Computed values

rhombohedral CdIn2GeO6 [R-3] was studied in DFT (PBEsol), where its elastic constant C13 equals 70.65 GPa, its elastic constant C33 equals 208.8 GPa, its elastic constant C44 equals 48.65 GPa, its Poisson's ratio (Hill average) equals 0.307, its longitudinal speed of sound in a polycrystal equals 5.718 km/s and its transverse speed of sound in a polycrystal equals 3.020 km/s. Within hybrid DFT (HSE06), trigonal Ac2O3 (actinium oxide) [P-3m1] is found to have a calculated smallest direct gap of 5.246 eV.